reaction of AlCl2F with HCl to form AlCl3 and HF in the gas phase by PBE0-D3(BJ)//ωB97X-D3(BJ) -> ΔH of reaction at 298 K 19.1 kJ/mol
hydroxylated β-Ga2O3(010), with 5.8 terminal OH and 5.8 bridging OH per nm², reaction O-Sn(NMe2)3* + H2O → O-Sn(NMe2)2(OH)* + HNMe2 (co-reactant's ligand exchange; following O-H* + Sn(NMe2)4 → O-Sn(NMe2)3* + HNMe2; the grafted Sn is bonded to one O and one OH of the surface), 1.37 nm² cell by rev-vdW-DF2//r2SCAN+rVV10 (remark: r2SCAN+rVV10 missed its lab check on barriers; a higher saddle may lie on the way; the reference surface relaxed to a lower form; the saddle may be that of another motion) -> activation barrier relative to the adsorbed state 1.33 eV, ETS relative to separated reactants 0.58 eV, barrier for the back reaction of the adsorbed products 0.67 eV